Crystal & Case & Functional & Remark & Projection of the CBM state onto W [%] & Conduction-band-edge spin splitting ΔE$_{c}$ (minority − majority) [eV] \\
\hline
C2/m β-Ga$_{2}$O$_{3}$ with 4.17% W-for-Ga substitution (1.6×10²¹ dopants per cm³) & periodic array of neutral dopants, site beside 6 O, at the undoped r2SCAN lattice, site symmetry m, no spin-orbit coupling & TASK on r2SCAN geometries & not checked against measurements & 3.1 & 0.044 \\